Simulation summary

At the r2SCAN level, V₁₂CrSn₃ intermetallic (space group #47) shows a calculated band gap of 0.00 eV.
At the HSE06 level, K₄Br₂ClF (space group #74) shows a calculated band gap of 5.45 eV.